Calculated properties

LuAM (Al$_2$Lu$_4$O$_9$) was studied in HSE, where its total magnetic moment per atom equals 0.0 μB per atom. Within r2SCAN+rVV10, CuIn$_2$Mg in Cmcm, #63 is found to have a total magnetic moment per atom of 0.0 μB per atom. Within r2SCANh, Ag$_2$CuO$_4$Ru in P2/m, #10 (remark: the magnetic order is undecided) is found to have a total magnetic moment per atom of 0.0 μB per atom. Sc2Ir6B in Fm-3m was studied in r²SCAN, where its total magnetic moment per atom equals 0.0 μB per atom. C$_2$Hf$_3$O in C2/m, #12 was studied in r2SCAN+rVV10, where its total magnetic moment per atom equals 0.0 μB per atom. huntite-type Al$_3$B$_4$O$_{12}$Pr was studied in r²SCAN (remark: 4f moments left out), where its total magnetic moment per atom equals 0.0 μB per atom. Ba$_2$CsO$_{10}$Ta$_3$ in P4/mmm, #123 was studied in r2SCANh, where its total magnetic moment per atom equals 0.0 μB per atom. Within HSE, wolframite-type NiO$_4$W is found to have a total magnetic moment per atom of 0.0 μB per atom. Within HSE06+D3, GeIn$_2$N$_4$Zn in I$\bar{4}$2m, #121 is found to have a total magnetic moment per atom of 0.0 μB per atom. Within r2SCAN+D4, ZrSe5 in Cmcm is found to have a total magnetic moment per atom of 0.0 μB per atom. Within vdW-DF-cx, O$_4$PSb in P2$_1$/c, #14 is found to have a total magnetic moment per atom of 0.0 μB per atom. BaGeLi$_2$O$_4$ in I$\bar{4}$2m, #121 was studied in HSE, where its total magnetic moment per atom equals 0.0 μB per atom. BMn$_2$O$_4$ in P2$_1$/c, #14 was studied in r2SCAN+U, where its total magnetic moment per atom equals 0.0 μB per atom. HgS$_2$Tm$_4$ in Cmcm, #63 was studied in r²SCAN (remark: 4f moments left out), where its total magnetic moment per atom equals 0.0 μB per atom. Within r²SCAN, ordered Hf$_{0.2}$Zr$_{0.8}$C in I4/mmm, #139 is found to have a total magnetic moment per atom of 0.0 μB per atom. Within r²SCAN, Ag$_3$LiO$_2$ in Ibam, #72 is found to have a total magnetic moment per atom of 0.0 μB per atom. Within r²SCAN, ordered Sn$_{0.875}$Si$_{0.125}$O$_2$ in Immm, #71 is found to have a total magnetic moment per atom of 0.0 μB per atom. Ge$_2$HoMn$_2$ in I4/mmm, #139 was studied in r²SCAN (remark: 4f moments left out), where its total magnetic moment per atom equals 0.0 μB per atom. P$_2$STb$_3$ in Immm, #71 was studied in r²SCAN (remark: 4f moments left out), where its total magnetic moment per atom equals 0.0 μB per atom. Within r²SCAN, B$_2$BeC$_2$ in Pmmn, #59 is found to have a total magnetic moment per atom of 0.0 μB per atom. Within r2SCAN+rVV10, As$_2$LaLi$_3$ in P$\bar{3}$m1, #164 is found to have a total magnetic moment per atom of 0.0 μB per atom. Ba$_2$O$_6$TeZn in C2/m, #12 was studied in r2SCANh, where its total magnetic moment per atom equals 0.0 μB per atom. Ba$_2$O$_4$V in P2$_1$/c, #14 was studied in r2SCAN+U (remark: the magnetic order is undecided), where its total magnetic moment per atom equals 0.1 μB per atom. Within r²SCAN, Ce$_2$La$_2$O$_7$ in Fd$\bar{3}$m, #227 is found to have a total magnetic moment per atom of 0.0 μB per atom.